First-principles data

bare m-ZrO2(001) surface, ordered monolayer of the carboxylic acid C7H6O2 (R-COOH → RCOO* + H*, R = phenyl, H* on a surface anion), coverage 2.48 molecules nm⁻², 2 per surface cell
functional: rev-vdW-DF2
remark: includes a rearrangement of the surface
average number of bonds formed with the substrate: 2 per molecule
mean bonding distance between oxygen in the molecule and zirconium in the surface: 2.21 Å